## MgO, Pt_Mg center, neutral, 2 unpaired electrons, 1e20 defects/cm³
r²SCAN + T-matrix and Boltzmann transport results
remark: this method missed its lab check; leaves out scattering by the defect's spin or reorientation
lattice thermal conductivity (T = 300 K, boundary mean free path Λ_b = 20 nm): 16.8 W/m-K
lattice thermal conductivity (T = 300 K, boundary mean free path Λ_b = 100 nm): 25.1 W/m-K
lattice thermal conductivity (T = 300 K, boundary mean free path Λ_b = 1000 nm): 31.3 W/m-K

## zinc-blende GaAs (space group F-43m), N on As's site, neutral, 1e20 defects/cm³
HSE06 (partly with r²SCAN force constants) + T-matrix and Boltzmann transport results
remark: the same calculation in r2SCAN missed its lab check
lattice thermal conductivity (T = 300 K, boundary mean free path Λ_b = 20 nm): 5.91 W/m-K
lattice thermal conductivity (T = 300 K, boundary mean free path Λ_b = 100 nm): 12.4 W/m-K
lattice thermal conductivity (T = 300 K, boundary mean free path Λ_b = 1000 nm): 23.4 W/m-K

## InAs, Sn_In center, charge +1, no free-carrier scattering
r²SCAN + T-matrix and Boltzmann transport results
remark: this method missed its lab check on dopants that give free carriers; the defect's scattering is probably a little low; the host's gap nearly or wholly closes in this functional
phononic thermal conductivity at 300 K with 1 × 10¹⁷ defects per cubic centimeter: 24.2 W/m-K
κ_ph (T = 300 K, n_def = 1 × 10¹⁸ cm⁻³): 24.2 W/m-K
κ_ph (T = 300 K, n_def = 1 × 10¹⁹ cm⁻³): 23.9 W/m-K
lattice heat conductivity for 1 × 10²⁰ defects per cubic centimetre at 300 K: 22.1 W/m-K
lattice thermal conductivity (LTC) with 1 × 10^21 defects/cm^3 at T = 300 K: 15.9 W/m-K

## zinc-blende BP, W_B center, charge +1, 2 unpaired electrons, no free-carrier scattering
r²SCAN + T-matrix and Boltzmann transport results
remark: this method missed its lab check on dopants that give free carriers; leaves out scattering by the defect's spin or reorientation
phononic thermal conductivity at 300 K with 1 × 10¹⁷ defects per cubic centimeter: 465 W/m-K
κ_ph (T = 300 K, n_def = 1 × 10¹⁸ cm⁻³): 429 W/m-K
κ_ph (T = 300 K, n_def = 1 × 10¹⁹ cm⁻³): 294 W/m-K
lattice heat conductivity for 1 × 10²⁰ defects per cubic centimetre at 300 K: 106 W/m-K

## cubic diamond (C), Mo_C center, neutral, 2 unpaired electrons
HSE06 (partly with r²SCAN force constants) + T-matrix and Boltzmann transport results
remark: the same calculation in r2SCAN missed its lab check; leaves out scattering by the defect's spin or reorientation; rough, as it's largely extrapolated to long waves; from a small supercell, whose images affect the defect strongly
lattice thermal conductivity (LTC) with 1 × 10^21 defects/cm^3 at T = 300 K: 126 W/m-K

## 3C-SiC (space group F-43m), interstitial B, charge +3, no free-carrier scattering, 1e20 defects/cm³
r²SCAN + T-matrix and Boltzmann transport results
remark: this method missed its lab check on dopants that give free carriers; the defect's scattering is probably a little low; may not be converged in the phonon mesh
lattice thermal conductivity (T = 300 K, boundary mean free path Λ_b = 20 nm): 29.4 W/m-K
lattice thermal conductivity (T = 300 K, boundary mean free path Λ_b = 100 nm): 70.6 W/m-K
lattice thermal conductivity (T = 300 K, boundary mean free path Λ_b = 1000 nm): 160 W/m-K

## GaN, W_Ga center, charge +3, no free-carrier scattering, 1e20 defects/cm³, averaged over directions
HSE06 (partly with r²SCAN force constants) + T-matrix and Boltzmann transport results
remark: the same calculation in r2SCAN missed its lab check on dopants that give free carriers; the defect's scattering is probably a little low; from a small supercell, whose images affect the defect strongly
lattice thermal conductivity (T = 300 K, boundary mean free path Λ_b = 20 nm): 13.7 W/m-K
lattice thermal conductivity (T = 300 K, boundary mean free path Λ_b = 100 nm): 25.4 W/m-K
lattice thermal conductivity (T = 300 K, boundary mean free path Λ_b = 1000 nm): 45.3 W/m-K

## diamond cubic Si (space group Fd-3m), Ga on Si's site, charge -1, no free-carrier scattering
PBEsol (partly with r²SCAN force constants) + T-matrix and Boltzmann transport results
remark: the same calculation in r2SCAN missed its lab check on dopants that give free carriers
phononic thermal conductivity at 300 K with 1 × 10¹⁷ defects per cubic centimeter: 131 W/m-K
κ_ph (T = 300 K, n_def = 1 × 10¹⁸ cm⁻³): 129 W/m-K
κ_ph (T = 300 K, n_def = 1 × 10¹⁹ cm⁻³): 117 W/m-K
lattice heat conductivity for 1 × 10²⁰ defects per cubic centimetre at 300 K: 81.4 W/m-K
lattice thermal conductivity (LTC) with 1 × 10^21 defects/cm^3 at T = 300 K: 37.5 W/m-K

## baddeleyite (ZrO₂), H_O center, threefold O site, charge +1, no free-carrier scattering, 1e20 defects/cm³, axes a < b < c
HSE06 (partly with r²SCAN force constants) + T-matrix and Boltzmann transport results
remark: the same calculation in r2SCAN missed its lab check on dopants that give free carriers; the defect's scattering is probably a little low; the host's anharmonic force constants fit less well than usual
κ_L along a at 300 K: 10.3 W/m-K
lattice thermal conductivity along the b axis at 300 K: 12.3 W/m-K
κ_ph (⊥ ab, T = 300 K): 9.11 W/m-K

## cubic BN, S_N center, charge +1, no free-carrier scattering
r²SCAN + T-matrix and Boltzmann transport results
remark: this method missed its lab check on dopants that give free carriers; the defect's scattering is probably a little low
phononic thermal conductivity at 300 K with 1 × 10¹⁷ defects per cubic centimeter: 814 W/m-K
κ_ph (T = 300 K, n_def = 1 × 10¹⁸ cm⁻³): 805 W/m-K
κ_ph (T = 300 K, n_def = 1 × 10¹⁹ cm⁻³): 743 W/m-K
lattice heat conductivity for 1 × 10²⁰ defects per cubic centimetre at 300 K: 516 W/m-K
lattice thermal conductivity (LTC) with 1 × 10^21 defects/cm^3 at T = 300 K: 248 W/m-K

## InP, Sn_P center, charge -1, no free-carrier scattering
PBEsol (partly with r²SCAN force constants) + T-matrix and Boltzmann transport results
remark: the same calculation in r2SCAN missed its lab check on dopants that give free carriers; the defect's scattering is probably a little low
phononic thermal conductivity at 300 K with 1 × 10¹⁷ defects per cubic centimeter: 50.7 W/m-K
κ_ph (T = 300 K, n_def = 1 × 10¹⁸ cm⁻³): 47.7 W/m-K
κ_ph (T = 300 K, n_def = 1 × 10¹⁹ cm⁻³): 36.3 W/m-K
lattice heat conductivity for 1 × 10²⁰ defects per cubic centimetre at 300 K: 20.9 W/m-K
lattice thermal conductivity (LTC) with 1 × 10^21 defects/cm^3 at T = 300 K: 10.4 W/m-K

## cubic BAs, Mgᵢ center, charge +2, no free-carrier scattering, 1e20 defects/cm³
r²SCAN + T-matrix and Boltzmann transport results
remark: this method missed its lab check on dopants that give free carriers
lattice thermal conductivity at 300 K with defect scattering from force-constant changes only (defect mass neglected): 183 W/m-K

## α-Al₂O₃, Cuᵢ center, charge +1, no free-carrier scattering, averaged over directions
HSE06 (partly with r²SCAN force constants) + T-matrix and Boltzmann transport results
remark: the same calculation in r2SCAN missed its lab check on dopants that give free carriers; the defect's scattering is probably a little low
phononic thermal conductivity at 300 K with 1 × 10¹⁷ defects per cubic centimeter: 37.3 W/m-K
κ_ph (T = 300 K, n_def = 1 × 10¹⁸ cm⁻³): 37.1 W/m-K
κ_ph (T = 300 K, n_def = 1 × 10¹⁹ cm⁻³): 35.8 W/m-K
lattice heat conductivity for 1 × 10²⁰ defects per cubic centimetre at 300 K: 28.4 W/m-K
lattice thermal conductivity (LTC) with 1 × 10^21 defects/cm^3 at T = 300 K: 13.7 W/m-K

## wurtzite ZnO (space group P63mc), Sb on Zn's site, charge +3, no free-carrier scattering, 1e20 defects/cm³, averaged over directions
r²SCAN + T-matrix and Boltzmann transport results
remark: this method missed its lab check on dopants that give free carriers; the change in the bonds probably reaches beyond the atoms calculated
κ_lat at 300 K with the defects modeled as pure mass disorder: 39.9 W/m-K

## AlN, Hᵢ center, charge -1, no free-carrier scattering, averaged over directions
PBEsol (partly with r²SCAN force constants) + T-matrix and Boltzmann transport results
remark: the same calculation in r2SCAN missed its lab check on dopants that give free carriers; the defect's scattering is probably a little low
phononic thermal conductivity at 300 K with 1 × 10¹⁷ defects per cubic centimeter: 313 W/m-K
κ_ph (T = 300 K, n_def = 1 × 10¹⁸ cm⁻³): 311 W/m-K
κ_ph (T = 300 K, n_def = 1 × 10¹⁹ cm⁻³): 302 W/m-K
lattice heat conductivity for 1 × 10²⁰ defects per cubic centimetre at 300 K: 239 W/m-K
lattice thermal conductivity (LTC) with 1 × 10^21 defects/cm^3 at T = 300 K: 111 W/m-K

## ZnInGaO4 (space group R3m), Sn on In's site, ordered model, charge +1, no free-carrier scattering, 1e20 defects/cm³, averaged over directions
PBEsol (partly with r²SCAN force constants) + T-matrix and Boltzmann transport results
remark: the same calculation in r2SCAN missed its lab check on dopants that give free carriers; the defect's scattering is probably a little low; the real, disordered material conducts heat much less well
lattice thermal conductivity at 300 K with defect scattering from force-constant changes only: 22.6 W/m-K